Calculated properties

At the r²SCAN level, Cu solute at the Σ9(221)[1-10] STGB in fcc Ir (one solute per 0.89 nm² of boundary area) (remark: this method missed its lab check) shows an E_seg at the most favorable segregation site, relative to a substitutional site in bulk Ir (negative if bound) of -0.21 eV.